Simulation summary

gaseous CdH, name: cadmium monohydride by ωB97X-D3(BJ) => zero-point vibrational energy (ZPVE) 0.091 eV, harmonic frequency 1467 1/cm
gaseous GeClBr3, name: tribromochlorogermane by ωB97X-D3(BJ) => zero-point vibrational energy (ZPVE) 0.125 eV, lowest normal-mode frequency (harmonic) 85 1/cm, highest harmonic frequency 460 1/cm
gaseous GaS⁺, triplet, cation of: gallium monosulfide by ωB97X-D3(BJ) => zero-point vibrational energy (ZPVE) 0.010 eV, harmonic frequency 166 1/cm
gaseous Mo(CO)2⁺, sextet, cation of: dicarbonylmolybdenum by ωB97X-D3(BJ) => zero-point vibrational energy (ZPVE) 0.394 eV, lowest normal-mode frequency (harmonic) 40 1/cm, highest harmonic frequency 2322 1/cm
gaseous Ir(MeCp)(CO)2⁻, doublet, anion of: dicarbonyl(methylcyclopentadienyl)iridium by ωB97X-D3(BJ) => zero-point vibrational energy (ZPVE) 3.420 eV
gaseous AlH(NH2)2, name: diamidohydridoaluminium by ωB97X-D3(BJ) => zero-point vibrational energy (ZPVE) 1.582 eV, lowest normal-mode frequency (harmonic) 204 1/cm, highest harmonic frequency 3706 1/cm
gaseous Sc(OMe)3⁻, doublet, anion of: trimethoxoscandium by ωB97X-D3(BJ) => zero-point vibrational energy (ZPVE) 3.300 eV
gaseous GeMe3(NC4H8), name: trimethyl(pyrrolidino)germane by ωB97X-D3(BJ) => zero-point vibrational energy (ZPVE) 6.270 eV
gaseous TiCl(OEt)⁻, doublet, anion of: chloro(ethoxo)titanium by ωB97X-D3(BJ) => zero-point vibrational energy (ZPVE) 1.923 eV
gaseous HOCO⁻, singlet, anion of: hydroxyformyl radical by ωB97X-D3(BJ) => zero-point vibrational energy (ZPVE) 0.521 eV
gaseous MoOCl(OEt), name: chloro(ethoxo)oxomolybdenum by ωB97X-D3(BJ) => zero-point vibrational energy (ZPVE) 2.037 eV
gaseous ZrMe(OMe)⁻, doublet, anion of: methoxo(methyl)zirconium by ωB97X-D3(BJ) => zero-point vibrational energy (ZPVE) 1.988 eV
gaseous SnMe3Br⁻, doublet, anion of: bromotrimethyltin by ωB97X-D3(BJ) => zero-point vibrational energy (ZPVE) 2.899 eV
gaseous PO(OH)⁻, doublet, anion of: hydroxooxophosphorus by ωB97X-D3(BJ) => zero-point vibrational energy (ZPVE) 0.445 eV
gaseous NBr3⁻, doublet, anion of: nitrogen tribromide by ωB97X-D3(BJ) => zero-point vibrational energy (ZPVE) 0.107 eV
gaseous GaF3(C2H4)⁺, doublet, in loosely held pieces, cation of: (ethylene)trifluorogallium by ωB97X-D3(BJ) => zero-point vibrational energy (ZPVE) 1.591 eV
gaseous CrOCl3, name: trichlorooxochromium by ωB97X-D3(BJ) => zero-point vibrational energy (ZPVE) 0.213 eV, lowest normal-mode frequency (harmonic) 69 1/cm, highest harmonic frequency 1187 1/cm
gaseous SiBr3⁻, singlet, anion of: tribromosilyl radical by ωB97X-D3(BJ) => zero-point vibrational energy (ZPVE) 0.083 eV
gaseous Sb(SiMe3)3⁻, doublet, anion of: tris(trimethylsilyl)antimony by ωB97X-D3(BJ) (remark: the ion is at best metastable) => zero-point vibrational energy (ZPVE) 9.093 eV
gaseous NbI2⁻, quintet, anion of: niobium diiodide by ωB97X-D3(BJ) => zero-point vibrational energy (ZPVE) 0.025 eV
gaseous GeH(NMe2)⁺, doublet, cation of: (dimethylamido)hydridogermanium by ωB97X-D3(BJ) => zero-point vibrational energy (ZPVE) 2.444 eV
gaseous B(PH3), name: (phosphine)boron by ωB97X-D3(BJ) (remark: a ground state's spin is unsure) => zero-point vibrational energy (ZPVE) 0.712 eV, lowest normal-mode frequency (harmonic) 217 1/cm, highest harmonic frequency 2519 1/cm
gaseous Ni(CO)2(thf)⁺, doublet, cation of: dicarbonyl(tetrahydrofuran)nickel by ωB97X-D3(BJ) => zero-point vibrational energy (ZPVE) 3.671 eV
gaseous InBr2I, name: dibromoiodoindium by ωB97X-D3(BJ) => zero-point vibrational energy (ZPVE) 0.061 eV
gaseous AlH(OMe)⁺, singlet, cation of: hydrido(methoxo)aluminium by ωB97X-D3(BJ) => zero-point vibrational energy (ZPVE) 1.341 eV, lowest normal-mode frequency (harmonic) 146 1/cm, highest harmonic frequency 3197 1/cm
gaseous SiCl2(thf)⁻, doublet, in loosely held pieces, anion of: dichloro(tetrahydrofuran)silicon by ωB97X-D3(BJ) => zero-point vibrational energy (ZPVE) 3.296 eV
gaseous SiO(OH)⁻, singlet, anion of: hydroxooxosilicon by ωB97X-D3(BJ) => zero-point vibrational energy (ZPVE) 0.453 eV
gaseous Fe(chd)(CO)2, name: dicarbonyl(1,3-cyclohexadiene)iron by ωB97X-D3(BJ) (remark: a ground state's spin is unsure) => zero-point vibrational energy (ZPVE) 3.913 eV
gaseous AsH2(SH)⁻, doublet, anion of: (sulfanyl)arsine by ωB97X-D3(BJ) => zero-point vibrational energy (ZPVE) 0.597 eV, lowest normal-mode frequency (harmonic) 102 1/cm, highest harmonic frequency 2743 1/cm
gaseous Ga(CF3)3⁻, doublet, anion of: tris(trifluoromethyl)gallium by ωB97X-D3(BJ) => zero-point vibrational energy (ZPVE) 1.075 eV
gaseous TaCl2Br, name: bromodichlorotantalum by ωB97X-D3(BJ) (remark: a ground state's spin is unsure) => zero-point vibrational energy (ZPVE) 0.079 eV
gaseous Ru(CO)4(thf)⁻, doublet, in loosely held pieces, anion of: tetracarbonyl(tetrahydrofuran)ruthenium by ωB97X-D3(BJ) => zero-point vibrational energy (ZPVE) 4.096 eV